According to r²SCAN (Psi4), the insertion AlCl + H₃Si–NH₂ → H₃Si–AlCl–NH₂ has a binding energy of the complex of 36.21 kJ/mol, an insertion barrier of 36.52 kJ/mol and a reaction energy of -138.56 kJ/mol.